Computed values

Cu4Zn2Ge2SeS3Te4 (Cm) by PET-OMat-S (machine-learned potential) → bulk modulus K 56 GPa
Ti3Te2 (I4/mmm) by mBEEF → calculated band gap Eg 0.00 eV
MgScRhPt (F-43m) by DFT (LDA) (remark: doubtful: it includes the strain energy of another functional's geometry) → formation energy per atom -0.94 eV per atom
LaNiGe2 (Pnma), (001) slab, 5.2 Å thick film by r²SCAN+rVV10 (remark: doubtful) → density of electronic states g(E) within roughly 0.2 eV on either side of the Fermi level 0.454 states/eV per atom
Mg2CuAl (P63/mmc), (0001) slab, 12.6 Å thick film by DFT (PBEsol) → density of electronic states g(E) within roughly 0.2 eV on either side of the Fermi level 0.341 states/eV per atom
BaPtZn (P63/mmc) by DFT (r2SCAN) → a 4.434 Å, c-axis length 9.187 Å, density ρ 8.446 g cm⁻³, average nearest-neighbor distance 2.853 Å, closest atom–atom distance 2.560 Å
Mo3Ti2S5Se5 (Cm) by hybrid DFT (HSE06) → calculated band gap Eg 0.00 eV
Sc4IrCu2Al (R-3m), (10-10) slab, 5.3 Å thick film by hybrid DFT (HSE06) → vacuum work function 3.40 eV
Y4PtIn3 (P4/mmm), Ag substituting for Pt, 1 in 4 by DFT (PBEsol) → density of electronic states g(E) within roughly 0.4 eV on either side of the Fermi level 0.631 states/eV per atom
Ti5Ni6Al (Immm) by DFT (r2SCAN) → cell volume per atom 13.0 Å³ per atom
Ta3WMn2 (P4/mmm), (101) surface, 11.7 Å film by DFT (PBEsol) → density of electronic states g(E) within roughly 0.2 eV on either side of the Fermi level 0.807 states/eV per atom, near-EF spin polarization -0.92 %, largest atomic spin magnetic moment 3.139 μB
BaSn2Te3 (Pmc21), (110) slab, 12.3 Å thick film by DFT (LDA) → electron affinity (EA) 4.24 eV
TiSnSe4 (P-1), In substitutional on Sn (In_Sn), substituted fraction x = 1/4 by TM → density of electronic states g(E) within roughly 0.4 eV on either side of the Fermi level 0.390 states/eV per atom
In3GaAl2Sb6 (Pmm2), Ge substituting for Sb (site 3 of 4), 1 in 24 by DFT (r2SCAN) → a 4.451 Å, b-axis length 13.43 Å, c-axis length 6.377 Å, ⟨dNN⟩ (dopant site, 4-fold coordination) 2.557 Å, ΔV_atom/V_atom -0.944 %
Ca2AlSi (Amm2), (010) slab, 6.6 Å thick film by DFT (r2SCAN) → surface formation energy 0.99 J/m^2
VMo6 (R-3m), neutral missing vanadium atom (Va_V), cell size N_atoms = 28 by DFT (r2SCAN) → avg. 1NN radial relaxation around the defect (+ outward, − inward) 0.000 Å, largest host-atom relaxation distance 0.019 Å
Cd3S2Se (Cc), (010) slab, 10.9 Å thick film by DFT (r2SCAN) → calculated direct gap Eg,dir 1.751 eV
Zn3SeTe2 (Cc), (010) slab, 18.8 Å thick film by GAM → valence band maximum below the vacuum level 5.21 eV
Mg3HgS4 (Cmmm) by B1WC → calculated width of the largest electronic gap close to EF 1.127 eV, calculated energy gap between occupied and unoccupied states 1.127 eV
RuPtNi2Al4 (P4/mmm) by r²SCAN-L → density of electronic states g(E) within roughly 0.4 eV on either side of the Fermi level 0.388 states/eV per atom
LaFeSi2 (Cmcm), As substitutional on Si (As_Si) (5-fold site), substituted fraction x = 1/16 by DFT (r2SCAN) → density of electronic states g(E) within roughly 0.4 eV on either side of the Fermi level 0.524 states/eV per atom
In2Ga4Te5Se (Cm) by r²SCAN+D3(BJ) → cell volume per atom 31.4 Å³ per atom
UNi2Al3 (Cmmm), neutral Al vacancy (site 2 of 2), 36-atom cell, from the pure elements by DFT (PBEsol) → formation energy 2.08 eV
SrAu2Ga2Sn, thin (11-20)-oriented layer, ≈9 Å thick, Au → Cd substitution at the outermost Au sites by DFT (PBEsol) → average nearest-neighbor distance 2.791 Å, separation of the outermost nuclei along the surface normal 7.298 Å, nearest-neighbour distance from a substitution site to the rest of the slab 2.697 Å